First-principles data

crystal & symmetry & system & theory & ionization energy [eV] \\
\hline
(100)-oriented ordered Hf0.5Ti0.5O2 surface & Pmma & 3.9-Å-thick slab & DFT (r2SCAN) & 7.40 \\